Hf2TiSe3S3 (P1) by optB86b-vdW → calculated band gap 0.26 eV
AgNi₄Sn (F4̄3m) by PBEsol → density of states within about 0.2 eV of the Fermi level 1.092 states/eV per atom, shear modulus (Hill average) 44.40 GPa, Young's modulus (Hill average) 122.5 GPa, elastic constant C11 217.6 GPa, elastic constant C12 144.3 GPa, elastic constant C44 50.46 GPa
Y3AuZn2 (P-3m1) by SOGGA → density of states within about 0.2 eV of the Fermi level 0.792 states/eV per atom
ordered Zn₀.₅Cd₀.₅Se (P4/mmm) by r2SCAN → lowest optical phonon at the zone centre (negative if imaginary) -72.53 cm⁻¹
NiAuAl₂ (R3m) by r2SCAN → lowest optical phonon at the zone centre (negative if imaginary) 71.85 cm⁻¹
BePb₃S₂Te₂ (R3m) by AK13 → mean electron effective mass 1.14 m_e
Cs₂SrMg₂S₄ (C2/m) by revTPSS (remark: doubtful: it includes the strain energy of another functional's geometry) → formation energy -1.60 eV/atom
Mg₂NiPd (Fm3̄m), on the lattice of Mg2NiCu by MS2 → net magnetic moment 0.10 μB/atom
Ni₂AuIn (P4/mmm) by HSE06 → volume 14.4 Å³/atom
CuAl₃As₂Se₂ (P4̄m2) by r2SCAN (remark: without LO-TO splitting) → highest zone-center phonon frequency 404 cm-1
Ga₅N₃As₂ (R3m) by rev-vdW-DF2 (remark: doubtful: it includes the strain energy of another functional's geometry) → formation energy -0.15 eV/atom
Sc₃CuIn₂Al₃ (P6̄2m) by HSE06 (remark: doubtful: it includes the strain energy of another functional's geometry) → formation energy -0.46 eV/atom
Cd2HgMgSe4 (Pmm2) by MACE-MPA-0 (machine-learned potential) → formation energy -0.68 eV/atom
RbVN₂ (Fd3̄m) by PBEsol+SOC → volume 17.4 Å³/atom
AlN (Fm-3m), +1.6% uniaxial strain along [111] by PBEsol → energy relative to the unstrained cell 4.315 meV/atom, uniaxial stress, positive in tension 10.48 GPa
Mg2Sn2Se3Te (Cm), -2% biaxial strain in the (100) plane by PBEsol → calculated smallest direct gap 0.678 eV